K5CuTeS2 (space group P4/mmm); r2SCAN+rVV10; calculated direct gap Eg,dir with spin-orbit coupling included 1.80 eV
Hf2CAs (space group P63/mmc); r²SCAN; unscreened intraband plasma energy 4.51 eV; minimum principal-axis bare plasma energy ħω_p,min 2.58 eV; lowest plasmon energy ħω_pl 20.17 eV; solar absorptance of an opaque sample 52 %; luminous transmittance T_lum for a 10 nm thin film 33 %; hyperbolic window width 0.52 eV
SrRhIrGe2 (space group I-4m2); HSE; calculated energy gap 0.00 eV
Y3Ag3ZrSe8 (space group R-3m); r2SCAN+rVV10; shear modulus G 18.7 GPa; Young's modulus 50.6 GPa; Poisson ratio (ν) 0.35; crystal density 5.84 g/cm³; B 56.1 GPa; universal anisotropic index 2.3
Mg3Ga4Al4 (space group Immm); r²SCAN; mean atomic volume 18.6 Å³ per atom
Er5Ni2In4 (space group Pbam); r²SCAN; Fermi-level DOS projected onto Er 5d orbitals (per eV per Er atom) 0.71; Fermi-level DOS projected onto Ni 3d orbitals (per eV per Ni atom) 0.28; Fermi-level DOS projected onto In 5s orbitals (per eV per In atom) 0.031; Fermi-level DOS projected onto In 5p orbitals (per eV per In atom) 0.36
Pd4Al3 (space group R-3); r²SCAN; intraband plasma frequency 5.87 eV; r.m.s. Fermi speed 7.22 ×10⁵ m/s; ρ0 × λ 10.8 ×10⁻¹⁶ Ω m²; smallest intraband plasma frequency 5.56 eV; plasma frequency along the direction where it is highest 6.02 eV; product of bulk resistivity and mean free path (ρ0λ) along the optimal axis 10.5 ×10⁻¹⁶ Ω m²
LaMg3Rh (space group P21/m); r²SCAN; elastic constant C44 12.5 GPa; elastic constant C55 17.2 GPa; elastic constant C66 23.3 GPa; elastic constant C15 3.3 GPa; elastic constant C25 -1.2 GPa; elastic constant C35 -5.4 GPa
LaZn6Ga2 (space group P4/mmm); r²SCAN; Fermi-level DOS projected onto La 5d orbitals (per eV per La atom) 0.47; Fermi-level DOS projected onto La 4f orbitals (per eV per La atom) 0.11; Fermi-level DOS projected onto Zn 3d orbitals (per eV per Zn atom) 0.007; Fermi-level DOS projected onto Ga 4s orbitals (per eV per Ga atom) 0.085; Fermi-level DOS projected onto Ga 4p orbitals (per eV per Ga atom) 0.23
TiNi4Cu3 (space group I4/mmm); r²SCAN; bulk modulus B 192 GPa
Y2Ni2Pt (space group Immm); r²SCAN; ε″ (interband, 3 eV) 14; ε″ (interband, 5 eV) 6.8
Pd6AuZn2 (space group P42/mnm); r²SCAN; density of states at the Fermi energy 0.48 per eV per atom
Y2B5 (space group C2/c); r²SCAN; 450 nm reflectance 41 %; 550 nm reflectance 43 %; 633 nm reflectance 42 %; 650 nm reflectance 42 %
V14CrIr (space group Cmmm); r²SCAN; average atomic basin volume of vanadium from Bader analysis 12.5 Å3; average atomic basin volume of chromium from Bader analysis 13.8 Å3; average atomic basin volume of iridium from Bader analysis 22.1 Å3
YTiO3F (space group C2/m); HSE; calculated energy gap 5.27 eV
Ba2Ir2Sn2N (space group C2/m); r²SCAN; unscreened intraband plasma energy 3.74 eV; minimum principal-axis bare plasma energy ħω_p,min 2.18 eV; lowest plasmon energy ħω_pl 10.72 eV; solar absorptance of an opaque sample 53 %; luminous transmittance T_lum for a 10 nm thin film 40 %; hyperbolic window width 0.00 eV
Ti8NiPd3 (space group P4/mmm); r²SCAN; real part of the relative permittivity at 633 nm -4.9; ε2 at 633 nm 26
Sr2PdNpO6 (space group C2/m); r²SCAN; splitting between the top valence band and the next same-spin band 0.09 eV
zinc metagermanate (space group Amm2); r²SCAN; principal component of the electric field gradient at the zinc site 9.34 ×10²¹ V/m²; EFG asymmetry parameter η at the Zn site 0.00; magnitude of CQ(Zn) 27.5 MHz; highest nuclear quadrupole resonance frequency of zinc 8.26 MHz; principal component of the electric field gradient at the germanium site -11.3 ×10²¹ V/m²; EFG asymmetry parameter η at the Ge site 0.04
CsLuFeS3 (space group Cmcm); r2SCAN+rVV10 shifted to the HSE06 gap; long-wavelength limit of the optical refractive index n∞ 2.30; optical permittivity ε_opt 5.27; optical constant n at 589 nm 2.90; birefringence in the long-wavelength limit 0.372; birefringence at 589 nm 1.510; E_onset (direct absorption, α = 1/μm) 2.03 eV
MnInAlF6 (space group P312); r2SCAN+U; average Bader charge of Mn 1.65 e; average Bader charge of In 0.98 e; average Bader charge of Al 2.63 e; average Bader charge of F -0.88 e
Sc2Hf (space group C2/m); r²SCAN; mean atomic volume 23.8 Å³ per atom
Sc4Ni3Ir (space group Pmmm); r²SCAN (remark: metallic, and in good metals electrons carry most of the heat); B/G ratio 2.36; longitudinal sound velocity 5.33 km/s; transverse speed of sound 2.77 km/s; Debye velocity 3.10 km/s; Debye temperature 367 K; lower limit of lattice thermal conductivity 0.96 W/m·K
MgCrRh4In2 (space group P4/mmm); r²SCAN; principal component of the electric field gradient at the magnesium site -0.08 ×10²¹ V/m²; EFG asymmetry parameter η at the Mg site 0.70; magnitude of CQ(Mg) 0.362 MHz; highest nuclear quadrupole resonance frequency of magnesium 0.101 MHz; principal component of the electric field gradient at the chromium site 0.42 ×10²¹ V/m²; EFG asymmetry parameter η at the Cr site 0.95